Calculated properties

## p(2×2) asymmetric-dimer reconstruction of clean Si(100), surface Si atom (bonded to 3 Si, and to Ti of the adsorbate; 0.1 Å below the adsorbate-free surface's top heavy atom; one of 2 alike) beside intact adsorbed Ti(OMe)4, θ = 0.85 nm⁻²
r²SCAN+rVV10 results
d_min(Si–Si): 2.35 Å
longest Si–Si bond: 2.38 Å
distance from surface Si to the bonded Ti atom of the adsorbate: 3.08 Å